{"formula": "WS2", "sg": "P63/mmc", "xc": "LDA (VWN)+SOC", "calculated band-gap energy [eV]": 0.76, "experimental value": "band gap 1.35 eV (2H, single crystal, 300 K, indirect, optical absorption)"}
{"formula": "niobium phosphide", "sg": "I4₁md", "case": "ε_biax = +0.75% in the (001) plane", "xc": "PBEsol", "E_strain [meV/atom]": 1.824, "mean biaxial stress (tension positive) [GPa]": 2.757}